Relaxed structures from a DFT study of these cases:
- an O vacancy with added S near the interface of amorphous ZrO2 on amorphous Al2O3
- an O vacancy near the interface of amorphous ZrO2 on amorphous Al2O3

They can include metastable forms and reference structures, such as a clean host or a free molecule. Learned potentials proposed many of the starting structures, and made any amorphous part.

A periodic cell (Al52O157SZr40, charge +1, net moment 1 μB), relaxed in r2SCAN:
250
Lattice="11 0 0 0 11 0 0 0 23.5601" pbc="T T T"
O 0.705 4.497 0.125
Zr 0.026 6.54 0.15
Al 3.275 7.123 0.054
Zr 4.614 2.269 0.413
Zr 1.109 9.447 0.353
O 9.611 3.087 0.504
O 3.721 5.398 0.524
O 7.083 7.223 0.531
O 2.314 0.134 0.557
Zr 8.119 1.803 0.814
Zr 4.466 9.979 0.995
O 10.094 8.261 1.058
Zr 8.044 8.878 1.068
O 1.676 7.537 1.232
O 4.376 7.766 1.379
O 8.568 10.937 1.437
O 0.843 1.914 1.65
O 7.454 4.95 1.585
O 6.295 9.787 1.732
Zr 5.357 5.782 1.843
O 4.339 1.087 1.981
O 5.002 3.678 1.983
Zr 10.996 3.777 2.144
O 10.233 5.837 2.108
O 0.791 9.768 2.38
O 6.971 1.647 2.603
Zr 2.073 0.566 2.749
O 3.363 9.87 2.687
O 1.635 4.284 3.016
Zr 10.684 7.994 3.052
O 8.482 8.938 3.128
Zr 2.998 7.923 3.2
O 3.957 6.14 3.345
Zr 8.283 5.319 3.392
O 6.653 6.679 3.36
Zr 7.382 10.779 3.358
Zr 5.152 2.395 3.577
O 9.481 3.552 3.566
O 1.315 6.99 3.825
O 3.298 1.538 4.128
O 6.939 3.928 4.228
O 8.968 0.642 4.33
O 0.936 0.728 4.434
O 9.397 6.932 4.381
O 6.093 9.622 4.5
Zr 2.613 5.031 4.556
O 4.364 3.917 4.66
Zr 7.446 7.938 4.875
O 10.981 8.918 4.933
Zr 8.341 2.488 5.037
O 3.435 8.411 5.132
O 6.393 1.506 5.171
Zr 10.42 10.758 5.529
O 1.776 3.406 5.594
O 7.498 5.988 5.722
O 8.61 9.421 5.762
Zr 2.296 1.417 5.944
Zr 5.773 4.784 5.941
O 1.492 5.926 6.123
Zr 10.785 7.145 6.111
Zr 4.75 9.457 6.153
O 10.08 2.019 6.286
O 10.101 5.154 6.288
O 4.084 5.93 6.35
O 4.09 0.425 6.395
O 7.674 3.432 6.729
O 6.455 8.323 6.67
O 1.266 10.848 6.74
Zr 0.666 4.087 7.145
O 4.83 3.298 7.165
Zr 5.791 1.468 7.326
O 1.043 8.099 7.449
O 7.809 0.778 7.498
Zr 8.435 5.211 7.568
Zr 2.804 6.896 7.594
Zr 7.807 9.666 7.6
O 9.926 10.47 7.612
O 9.357 7.276 7.725
O 1.617 2.324 7.893
O 6.372 5.352 7.948
O 5.83 10.402 7.949
O 3.742 8.728 7.981
Zr 9.528 1.614 8.229
O 9.982 3.722 8.44
Zr 0.752 9.891 8.444
O 1.449 5.434 8.496
Zr 5.087 4.24 8.996
O 4.17 1.142 9.073
O 6.285 2.457 9.089
O 3.97 6.061 9.273
O 0.007 0.78 9.519
O 8.361 9.254 9.532
Zr 4.327 10.118 9.479
O 8.571 5.555 9.612
O 2.233 10.562 9.675
Zr 2.192 1.805 9.807
O 3.205 3.674 9.777
Zr 9.482 7.417 9.912
O 8.908 2.148 10.123
O 0.017 8.782 10.071
O 2.167 7.427 10.249
O 5.76 8.487 10.189
Zr 2.034 5.3 10.426
O 0.817 3.624 10.63
Zr 9.589 4.008 10.622
Zr 4.226 7.368 10.846
O 5.803 10.88 10.827
Zr 5.493 1.83 10.852
O 5.658 3.943 10.987
O 10.71 6.035 11.069
Zr 7.287 9.571 11.25
Zr 10.176 0.816 11.448
O 3.554 9.213 11.36
O 3.625 1.652 11.462
O 8.476 7.783 11.629
Zr 1.49 8.96 11.606
O 1.256 1.376 11.788
O 8.207 0.352 11.95
O 3.184 5.966 12.114
O 8.326 4.386 12.222
O 10.177 2.676 12.274
O 10.907 10.081 12.348
Al 0.884 3.124 12.382
Al 6.608 4.139 12.432
S 6.009 6.434 12.365
O 6.421 2.283 12.838
Al 10.851 6.248 12.849
Al 2.727 1.196 12.923
O 1.153 7.472 13.034
O 0.735 4.757 13.183
Al 7.822 7.414 13.298
O 7.205 9.137 13.272
O 2.107 10.458 13.432
Al 8.159 1.368 13.505
O 2.224 2.865 13.557
O 9.251 6.301 13.732
O 4.268 0.641 13.78
Al 2.802 6.621 13.755
O 9.817 0.725 13.908
O 3.595 8.208 14.128
Al 0.322 10.678 14.093
O 6.721 4.53 14.174
Al 8.51 4.576 14.226
Al 5.598 1.613 14.327
Al 3.612 10.026 14.427
O 8.686 2.82 14.474
O 4.522 5.902 14.544
O 6.999 0.564 14.654
Al 1.563 4.076 14.833
Al 6.914 9.804 14.88
O 6.893 7.311 14.986
O 0.869 1.191 15.104
Al 10.247 2.119 15.117
O 2.079 5.809 15.214
Al 4.996 7.588 15.155
Al 5.452 4.63 15.354
O 5.243 9.501 15.403
O 10.836 9.643 15.433
O 10.85 3.857 15.466
O 5.194 2.827 15.569
O 8.244 9.248 15.899
O 3.117 10.815 15.95
O 8.49 5.204 16.013
Al 2.209 1.337 16.234
O 2.402 3.186 16.171
Al 8.234 7.396 16.205
O 9.995 7.111 16.439
O 9.678 1.248 16.549
Al 10.271 5.199 16.628
Al 9.377 10.452 16.596
Al 0.093 8.468 16.719
O 4.359 7.324 16.797
Al 2.321 6.256 16.973
O 5.881 4.907 17.082
Al 4.351 10.329 17.206
Al 5.522 2.401 17.336
O 1.67 7.919 17.334
O 5.345 0.726 17.494
O 7.263 2.858 17.529
Al 7.671 4.66 17.525
O 0.768 5.502 17.506
O 7.358 7.175 17.727
Al 8.528 1.677 17.781
O 8.052 10.998 17.844
O 2.513 1.541 17.938
O 10.386 9.702 17.851
Al 2.556 3.384 17.96
Al 5.605 7.615 18.002
O 9.628 4.387 18.139
O 3.224 5.171 18.062
O 5.54 9.339 18.184
O 2.974 10.076 18.39
O 4.424 3.157 18.59
Al 4.924 4.97 18.654
Al 2.143 8.657 18.883
Al 6.881 10.254 18.895
O 1.184 3.538 19.125
Al 0.181 5.037 19.198
O 7.628 5.117 19.262
O 9.13 2.082 19.353
O 5.304 6.583 19.367
Al 2.68 0.507 19.455
Al 8.002 6.971 19.488
Al 10.702 10.379 19.457
O 0.855 0.644 19.737
O 9.728 6.889 19.674
O 7.64 8.862 19.716
Al 8.833 3.86 19.805
O 0.707 8.994 19.867
O 1.137 6.254 20.127
O 3.074 7.915 20.146
O 6.689 0.438 20.28
Al 0.988 2.313 20.39
O 2.741 1.996 20.482
O 5.35 4.431 20.455
Al 3.973 3.207 20.577
Al 0.016 7.553 20.604
O 9.445 10.795 20.589
Al 8.253 1.288 20.733
O 10.289 4.255 20.741
O 3.75 10.632 20.748
Al 2.697 6.307 20.982
O 7.859 3.067 21.098
Al 5.702 6.082 21.191
O 7.251 6.959 21.195
O 2.975 4.524 21.321
Al 5.266 0.296 21.446
Al 7.228 8.701 21.419
Al 3.958 8.879 21.375
O 5.063 2.228 21.592
O 5.647 9.37 21.731
Al 6.371 3.469 21.85
O 4.309 6.952 21.937
O 0.415 2.391 22.089
O 0.056 8.068 22.308
Al 9.497 10.622 22.337
O 8.421 0.995 22.504
Al 10.329 3.843 22.541
O 6.345 5.073 22.615
O 1.929 6.338 22.626
O 8.388 9.278 22.612
O 9.393 5.493 22.932
O 3.086 8.922 23.016
Al 2.465 4.538 23.092
O 0.031 10.952 23.088
O 5.094 0.372 23.223
O 2.73 2.766 23.415
Al 1.248 1.516 23.477
O 6.568 2.71 23.509
Al 7.734 5.689 23.519

A periodic cell (Al52O157SZr40, charge +1, net moment 1 μB), relaxed in r2SCAN:
250
Lattice="11 0 0 0 11 0 0 0 23.5601" pbc="T T T"
O 0.702 4.5 0.134
Al 3.274 7.125 0.067
Zr 0.015 6.544 0.154
Zr 4.614 2.246 0.41
Zr 1.101 9.446 0.368
O 9.605 3.081 0.511
O 3.719 5.396 0.531
O 7.074 7.23 0.541
O 2.303 0.13 0.576
Zr 8.12 1.78 0.833
O 10.082 8.271 1.042
Zr 4.462 9.974 1.035
Zr 8.024 8.903 1.06
O 1.669 7.528 1.253
O 4.365 7.762 1.401
O 8.586 10.924 1.441
O 7.431 4.948 1.588
O 0.842 1.923 1.659
O 6.297 9.81 1.753
Zr 5.331 5.779 1.861
O 4.33 1.06 1.983
O 4.987 3.657 1.995
Zr 10.994 3.787 2.148
O 10.201 5.846 2.106
O 0.761 9.764 2.395
O 6.95 1.598 2.602
O 3.332 9.851 2.719
Zr 2.067 0.572 2.758
O 1.611 4.304 3.05
Zr 10.607 8.029 3.051
O 8.472 8.908 3.115
Zr 2.926 7.905 3.218
O 3.902 6.123 3.344
Zr 8.269 5.302 3.383
O 6.62 6.652 3.386
Zr 7.394 10.749 3.446
Zr 5.157 2.365 3.566
O 9.479 3.565 3.565
O 1.205 7.037 3.892
O 3.259 1.597 4.096
O 9.038 0.706 4.22
O 6.933 3.9 4.232
O 9.346 6.92 4.395
O 6.017 9.512 4.444
O 0.958 0.713 4.468
Zr 2.648 4.972 4.592
O 4.389 3.884 4.688
Zr 7.421 7.901 4.873
Zr 8.336 2.487 5.021
O 10.859 8.936 4.966
O 6.451 1.413 5.141
O 3.357 8.33 5.159
Zr 10.382 10.805 5.517
O 1.788 3.365 5.627
O 8.426 9.624 5.649
O 7.463 5.955 5.759
Zr 2.321 1.381 5.963
Zr 5.772 4.732 5.999
Zr 10.834 7.112 6.049
O 1.517 5.879 6.125
Zr 4.734 9.383 6.101
O 4.136 0.348 6.177
O 10.026 1.974 6.29
O 10.095 5.145 6.282
O 4.099 5.892 6.367
O 7.663 3.402 6.735
O 6.461 8.269 6.663
O 1.273 10.836 6.773
O 4.806 3.222 7.192
Zr 0.644 4.073 7.151
Zr 5.725 1.376 7.295
O 1.031 8.06 7.439
O 7.751 0.763 7.598
Zr 8.422 5.207 7.567
Zr 2.804 6.854 7.609
Zr 7.774 9.652 7.574
O 9.882 10.437 7.564
O 9.32 7.304 7.677
O 1.49 2.307 7.901
O 5.772 10.336 7.87
O 6.357 5.229 8.026
O 3.729 8.679 7.99
Zr 9.477 1.615 8.248
O 9.941 3.717 8.43
Zr 0.682 9.85 8.422
O 1.436 5.41 8.5
O 3.858 0.977 8.682
Zr 5.065 4.099 9.077
O 6.109 2.254 9.165
O 3.956 5.971 9.283
Zr 4.24 10.118 9.425
O 10.893 0.724 9.534
O 8.377 9.271 9.525
O 8.58 5.563 9.609
Zr 2.229 1.766 9.721
O 3.164 3.622 9.848
O 2.122 10.45 9.764
Zr 9.471 7.422 9.883
O 8.843 2.195 10.146
O 0.006 8.742 10.07
O 2.183 7.424 10.21
O 5.824 8.378 10.191
Zr 2.001 5.313 10.439
O 5.861 10.815 10.534
O 0.749 3.671 10.603
Zr 9.598 4.038 10.629
Zr 4.245 7.325 10.809
O 5.758 3.855 11.027
Zr 5.858 1.711 11.079
O 10.713 6.058 11.065
Zr 7.253 9.503 11.201
O 3.872 1.466 11.323
O 3.612 9.186 11.335
Zr 10.124 0.839 11.462
Zr 1.525 9.009 11.529
O 8.476 7.773 11.615
O 1.364 1.423 11.684
O 8.041 0.487 11.942
O 3.195 5.98 12.107
O 10.227 2.662 12.291
Al 0.938 3.122 12.33
O 8.366 4.4 12.267
O 10.93 10.137 12.316
S 6 6.453 12.397
Al 6.637 4.21 12.493
Al 2.849 1.21 12.794
Al 10.882 6.272 12.839
O 6.471 2.362 13.011
O 1.177 7.502 13.007
O 0.783 4.766 13.145
Al 7.849 7.432 13.298
O 7.24 9.166 13.255
O 2.155 10.506 13.373
O 2.31 2.87 13.482
Al 8.154 1.394 13.578
O 9.288 6.335 13.739
Al 2.792 6.668 13.731
O 4.343 0.653 13.753
O 9.803 0.718 13.899
O 3.605 8.234 14.131
Al 0.36 10.71 14.065
O 6.776 4.604 14.229
Al 8.563 4.603 14.252
Al 5.617 1.614 14.443
Al 3.631 10.051 14.399
O 8.717 2.844 14.511
O 4.55 5.927 14.546
O 7.023 0.56 14.724
Al 1.604 4.092 14.786
Al 6.946 9.785 14.887
O 6.92 7.367 14.99
O 0.884 1.23 15.062
Al 10.278 2.144 15.112
O 2.1 5.829 15.194
Al 5.007 7.614 15.154
O 10.88 3.897 15.436
Al 5.482 4.671 15.38
O 5.259 9.519 15.4
O 10.893 9.675 15.414
O 5.205 2.876 15.609
O 8.293 9.259 15.901
O 3.135 10.841 15.918
O 8.528 5.247 16.03
O 2.416 3.203 16.141
Al 2.225 1.359 16.203
Al 8.275 7.405 16.209
O 10.041 7.136 16.437
O 9.716 1.272 16.551
Al 10.31 5.223 16.628
Al 9.411 10.477 16.588
Al 0.134 8.497 16.701
O 4.386 7.344 16.799
Al 2.346 6.27 16.959
O 5.916 4.936 17.105
Al 4.378 10.341 17.177
O 1.701 7.934 17.327
O 5.356 0.752 17.432
Al 5.546 2.429 17.362
O 7.291 2.879 17.537
Al 7.706 4.684 17.538
O 0.801 5.511 17.509
O 7.391 7.187 17.732
O 8.083 0.016 17.844
Al 8.56 1.696 17.782
O 10.423 9.725 17.837
O 2.519 1.557 17.913
Al 2.565 3.4 17.942
O 3.252 5.178 18.038
Al 5.636 7.632 18.004
O 9.654 4.401 18.139
O 5.576 9.363 18.168
O 3.002 10.091 18.369
O 4.437 3.168 18.599
Al 4.94 4.988 18.662
Al 2.172 8.671 18.878
Al 6.922 10.257 18.896
O 1.204 3.55 19.123
Al 0.201 5.048 19.202
O 7.656 5.128 19.276
Al 2.692 0.521 19.436
O 9.149 2.095 19.36
O 5.323 6.602 19.371
Al 8.027 6.976 19.497
Al 10.721 10.39 19.453
O 0.87 0.658 19.727
O 9.752 6.896 19.679
O 7.667 8.865 19.718
Al 8.853 3.869 19.817
O 0.729 9.005 19.859
O 1.158 6.263 20.13
O 3.088 7.923 20.15
O 6.701 0.446 20.272
Al 1.003 2.325 20.391
O 2.756 2.004 20.471
O 5.361 4.443 20.456
Al 3.985 3.216 20.577
Al 0.041 7.566 20.604
O 9.461 10.804 20.587
Al 8.265 1.296 20.736
O 10.31 4.263 20.749
O 3.751 10.638 20.742
Al 2.71 6.315 20.996
O 7.873 3.073 21.108
Al 5.712 6.09 21.198
O 7.263 6.964 21.201
O 2.985 4.527 21.329
Al 5.27 0.294 21.442
Al 7.235 8.704 21.416
Al 3.959 8.889 21.386
O 5.073 2.23 21.593
O 5.654 9.374 21.712
Al 6.383 3.467 21.865
O 4.314 6.954 21.946
O 0.422 2.393 22.091
O 0.07 8.076 22.31
Al 9.504 10.624 22.336
O 8.422 0.993 22.507
Al 10.326 3.84 22.551
O 6.35 5.074 22.618
O 1.93 6.34 22.636
O 8.392 9.282 22.605
O 9.387 5.492 22.94
O 3.087 8.922 23.029
Al 2.465 4.537 23.097
O 0.036 10.955 23.09
O 5.071 0.352 23.22
O 2.732 2.763 23.42
Al 1.244 1.514 23.486
O 6.567 2.698 23.52
Al 7.727 5.697 23.53

A periodic cell (Al52O157SZr40, charge +2), relaxed in r2SCAN:
250
Lattice="11 0 0 0 11 0 0 0 23.5601" pbc="T T T"
O 0.687 4.509 0.14
Al 3.261 7.133 0.073
Zr 0 6.549 0.167
Zr 4.601 2.28 0.42
Zr 1.079 9.456 0.36
O 9.592 3.094 0.524
O 3.71 5.408 0.533
O 2.291 0.138 0.568
O 7.043 7.218 0.563
Zr 8.103 1.795 0.824
O 10.05 8.279 1.038
Zr 7.998 8.901 1.037
Zr 4.443 9.991 1.025
O 1.632 7.539 1.282
O 4.344 7.777 1.406
O 8.557 10.929 1.425
O 7.428 4.952 1.597
O 0.832 1.928 1.66
O 6.274 9.806 1.752
Zr 5.341 5.803 1.859
O 4.305 1.085 1.984
O 4.983 3.679 1.999
Zr 10.982 3.784 2.147
O 10.19 5.851 2.109
O 0.746 9.789 2.384
O 6.943 1.612 2.602
O 3.323 9.861 2.717
Zr 2.063 0.577 2.755
O 1.623 4.311 3.011
Zr 10.609 8.049 3.033
O 8.46 8.92 3.105
Zr 2.93 7.923 3.233
Zr 8.276 5.321 3.39
O 3.907 6.15 3.354
O 6.616 6.669 3.386
Zr 7.383 10.756 3.409
Zr 5.157 2.375 3.567
O 9.477 3.575 3.574
O 1.207 7.04 3.924
O 3.305 1.533 4.137
O 9.014 0.695 4.235
O 6.93 3.903 4.218
O 0.944 0.732 4.444
O 9.369 6.947 4.386
O 6.03 9.569 4.476
Zr 2.64 4.976 4.554
O 4.375 3.897 4.675
Zr 7.434 7.924 4.87
O 10.899 8.954 4.941
Zr 8.339 2.487 5.012
O 6.423 1.452 5.164
O 3.389 8.374 5.177
Zr 10.39 10.803 5.507
O 1.761 3.365 5.581
O 7.509 5.96 5.704
O 8.484 9.579 5.671
Zr 2.311 1.396 5.948
Zr 5.796 4.752 5.946
Zr 10.894 7.114 6
O 1.565 5.873 6.125
Zr 4.748 9.425 6.141
O 10.064 1.983 6.276
O 10.15 5.157 6.269
O 4.108 0.393 6.386
O 4.136 5.912 6.386
O 7.69 3.424 6.716
O 6.465 8.293 6.666
O 1.272 10.84 6.745
Zr 0.692 4.07 7.144
O 4.84 3.263 7.169
Zr 5.786 1.424 7.322
O 1.069 8.063 7.412
O 7.795 0.765 7.539
Zr 8.464 5.217 7.52
Zr 2.847 6.875 7.596
Zr 7.808 9.649 7.577
O 9.912 10.441 7.587
O 9.336 7.3 7.683
O 1.642 2.313 7.898
O 6.394 5.322 7.948
O 3.756 8.7 8
O 5.83 10.357 7.964
Zr 9.522 1.598 8.221
O 10.005 3.7 8.416
Zr 0.732 9.847 8.396
O 1.47 5.428 8.496
Zr 5.108 4.224 8.992
O 4.128 1.067 9.076
O 6.25 2.414 9.096
O 3.986 6.038 9.337
O 0.01 0.765 9.502
O 8.366 9.248 9.532
Zr 4.324 10.06 9.498
O 8.576 5.523 9.562
O 2.191 10.464 9.734
Zr 2.196 1.776 9.805
O 3.221 3.64 9.797
Zr 9.437 7.394 9.857
O 10.995 8.747 10.033
O 8.905 2.144 10.112
O 2.186 7.422 10.272
O 5.77 8.398 10.294
Zr 2.04 5.277 10.407
O 0.814 3.624 10.621
Zr 9.598 4.004 10.582
O 5.816 10.85 10.815
Zr 5.488 1.798 10.853
Zr 4.211 7.323 10.939
O 5.71 3.947 10.988
O 10.687 6.025 11.025
Zr 7.305 9.54 11.238
Zr 10.18 0.824 11.428
O 3.576 9.186 11.407
O 3.626 1.624 11.464
Zr 1.486 9.03 11.501
O 8.312 7.626 11.559
O 1.255 1.389 11.791
O 8.231 0.341 11.959
O 8.352 4.417 12.207
O 3.087 5.976 12.179
O 10.173 2.684 12.261
O 10.915 10.089 12.32
Al 0.874 3.147 12.377
Al 6.671 4.057 12.428
O 6.443 2.245 12.826
S 5.752 6.292 12.78
Al 10.788 6.251 12.789
Al 2.721 1.214 12.931
O 1.019 7.535 13.018
O 0.719 4.798 13.186
O 7.304 9.096 13.248
Al 7.797 7.351 13.284
O 2.126 10.467 13.431
Al 8.21 1.341 13.513
O 2.231 2.9 13.533
O 9.24 6.293 13.726
Al 2.518 6.759 13.683
O 4.26 0.68 13.798
O 9.858 0.708 13.924
Al 0.349 10.66 14.077
O 6.805 4.41 14.188
Al 8.588 4.549 14.226
O 4.894 5.97 14.24
O 3.505 8.177 14.168
Al 5.632 1.592 14.325
Al 3.633 10.036 14.418
O 8.747 2.797 14.469
O 7.033 0.549 14.653
Al 1.613 4.083 14.822
Al 6.982 9.782 14.834
O 6.943 7.337 15.005
O 0.925 1.189 15.089
Al 10.303 2.109 15.121
Al 5.015 7.673 15.102
O 2.276 5.781 15.172
O 5.284 9.477 15.198
Al 5.594 4.564 15.384
O 10.886 9.648 15.439
O 10.898 3.864 15.458
O 5.248 2.783 15.615
O 8.283 9.272 15.908
O 8.538 5.179 16.005
O 3.19 10.827 15.974
Al 2.241 1.346 16.236
O 2.447 3.183 16.164
Al 8.282 7.435 16.205
O 10.035 7.118 16.43
O 9.75 1.264 16.573
Al 10.313 5.212 16.615
Al 9.409 10.472 16.611
O 4.397 7.191 16.683
Al 0.131 8.478 16.726
Al 2.419 6.273 16.954
O 5.921 4.915 17.081
O 1.72 7.928 17.336
Al 5.582 2.376 17.401
Al 4.255 10.423 17.354
O 7.311 2.877 17.535
Al 7.725 4.693 17.539
O 0.836 5.515 17.453
O 5.426 0.69 17.683
O 7.377 7.155 17.698
O 8.071 0.034 17.832
Al 8.588 1.702 17.791
O 2.584 1.533 17.942
Al 5.613 7.579 17.933
O 10.414 9.706 17.858
Al 2.607 3.387 17.956
O 3.265 5.166 18.067
O 5.474 9.304 18.054
O 9.673 4.444 18.154
O 2.892 10.103 18.453
O 4.466 3.156 18.595
Al 4.958 4.964 18.676
Al 6.769 10.35 18.793
Al 2.105 8.65 18.922
O 1.211 3.544 19.086
Al 0.235 5.04 19.159
O 7.638 5.13 19.273
O 5.315 6.6 19.334
O 9.153 2.113 19.371
Al 2.627 0.541 19.517
Al 7.963 7.02 19.48
Al 10.687 10.4 19.469
O 7.516 8.918 19.634
O 0.813 0.698 19.734
O 9.679 6.979 19.692
Al 8.853 3.89 19.831
O 0.69 9.021 19.906
O 1.121 6.291 20.109
O 3.07 7.928 20.162
O 6.662 0.466 20.276
Al 0.939 2.373 20.401
O 2.703 2.04 20.504
O 5.325 4.462 20.469
Al 3.949 3.235 20.616
Al 10.982 7.575 20.624
O 9.417 10.8 20.587
Al 8.237 1.3 20.728
O 10.341 4.247 20.738
O 3.721 10.664 20.77
Al 2.675 6.329 21.003
O 7.86 3.089 21.104
Al 5.695 6.116 21.201
O 7.221 7.022 21.177
O 2.942 4.548 21.336
Al 7.193 8.771 21.355
Al 3.934 8.901 21.401
Al 5.251 0.316 21.462
O 5.048 2.254 21.61
O 5.615 9.404 21.741
Al 6.372 3.485 21.864
O 4.294 6.967 21.949
O 0.395 2.399 22.112
O 0.046 8.078 22.327
Al 9.474 10.634 22.339
O 8.401 1.011 22.502
Al 10.315 3.848 22.561
O 6.354 5.098 22.603
O 1.909 6.358 22.646
O 8.35 9.293 22.583
O 9.375 5.495 22.928
O 3.06 8.927 23.037
Al 2.446 4.552 23.112
O 0.012 10.958 23.085
O 5.073 0.384 23.239
O 2.718 2.779 23.423
Al 1.235 1.524 23.487
O 6.558 2.728 23.52
Al 7.722 5.697 23.54
